Computed values

Calculations on orthorhombic Ga2AsSb [Pmm2, #25] with PET-OMAD-S (machine-learned potential) yield a bulk modulus of 55 GPa. Calculations on cubic InB3N4 [P-43m, #215] (+1% (111) biaxial strain) with DFT-r2SCAN yield an energy relative to the unstrained cell of 2.440 meV/atom and a mean in-plane stress, positive in tension of 5.199 GPa. With mBEEF, we obtain for monoclinic barium niobium oxide Ba2Nb2O7 [C2/m, #12] (+3% strain applied along the [010] axis) an energy relative to the unstrained cell of 1.416 meV/atom and a uniaxial stress, positive in tension of 0.881 GPa. Calculations on MnCr2Se4 [P-1] with HISS (remark: doubtful) yield a volume of 20.7 Å³ per atom. Calculations on orthorhombic Ag-Al compound AgAl [Cmme, #67] with DFT-r2SCAN yield an electron-phonon coupling constant λ of 0.329 and an electrons' mean free path at 300 K of 14.16 nm. With DFT-r2SCAN, we obtain for orthorhombic SbInO3 [Pna21, #33] a static dielectric constant of 24.3. Calculations on orthorhombic SnSiGe2 [Fmm2, #42] (+3% (010) biaxial strain) with PET-OMat-S (machine-learned potential) yield an energy relative to the unstrained cell of 15.46 meV/atom and a mean in-plane stress, positive in tension of 2.858 GPa. With DFT-HSE06, we obtain for Rb2NaHgF6 [Fm-3m] (remark: doubtful: the average over energy may be far from the value at the Fermi level itself, and can even change the other way) a density of states within about 0.2 eV of the Fermi level of 0.800 states/eV per atom. With DFT-r2SCAN, we obtain for tetragonal Co-Ni-Ga compound CoNi2Ga [P4/mmm, #123] (-1% strain applied along the [001] axis) a net magnetic moment of 0.55 μB per atom. Calculations on rhombohedral Ba4SiGe [R-3m, #166] with PET-OMAD-S (machine-learned potential) yield a volume of 41.0 Å³ per atom. Calculations on trigonal strontium magnesium oxide SrMgO2 [P3121, #152] with DFT-r2SCAN yield a mean electron effective mass of 0.41 electron masses. Calculations on orthorhombic Y2SiGe [Amm2, #38] with DFT-PBEsol yield a density of states within about 0.4 eV of the Fermi level of 0.521 states/eV per atom, a highest zone-centre vibration of the computed cell of 306.5 cm⁻¹ and an energy of mixing from YSi and YGe in the Cmcm structure of 6.678 meV/atom. Calculations on tetragonal potassium bismuth fluoride KBiF4 [P4/mmm, #123] with SCAN yield a volume of 16.2 Å³ per atom. Calculations on cubic magnesium copper silver antimonide Mg4CuAg3Sb4 [P-43m, #215] with PET-OMAD-S (machine-learned potential) yield a volume of 21.8 Å³ per atom. With DFT-r2SCAN, we obtain for Hg3MgS4 [P-43m] a volume of 25.1 Å³ per atom. With DFT (LDA), we obtain for trigonal indium gallium antimonide InGaSb2 [P3m1, #156] a formation energy of -0.08 eV per atom. In experiments on unstrained SiC (8H, P63mc), the band gap is 2.86 eV (indirect, exciton gap). With r2SCAN0, we obtain for 8H-silicon carbide (-1.5% strain applied along the [1-100] axis) a computed band gap of 3.41 eV. With TM, we obtain for trigonal sodium lithium cadmium oxide NaLiCdO2 [P3m1, #156] a volume of 12.4 Å³ per atom. With LC-ωPBE, we obtain for Ti2NiPtGe2 [P-4m2] a computed band gap of 4.79 eV. With DFT-r2SCAN, we obtain for PtNiCu6 [P4/mmm] a density of states within about 0.2 eV of the Fermi level of 0.499 states/eV per atom. Calculations on SrRuTeO6 [P312] (-0.8% uniaxial strain along [0001]) with DFT-PBEsol yield a largest spin moment on one atom of 1.232 μB, an energy relative to the unstrained cell of 0.246 meV/atom and a uniaxial stress, positive in tension of -0.677 GPa. Calculations on tetragonal lanthanum lutetium tin nitride La2LuSnN [P4/mmm, #123] with DFT-PBEsol yield a density of states within about 0.2 eV of the Fermi level of 0.790 states/eV per atom, a shear modulus (Hill average) of 44.17 GPa, a Young's modulus (Hill average) of 112.2 GPa, an elastic constant C11 of 150.3 GPa, an elastic constant C12 of 24.80 GPa and an elastic constant C13 of 55.95 GPa. Calculations on rhombohedral calcium indium tin oxide CaIn2SnO6 [R3, #146] (under 3 GPa pressure) with DFT-HSE06 yield a change in volume of -1.820 %. Calculations on tetragonal magnesium zinc oxide MgZn2O3 [I4/mmm, #139] (under 3 GPa pressure) with DFT-PBEsol (remark: without LO-TO splitting) yield a highest zone-center phonon frequency of 524 cm⁻¹.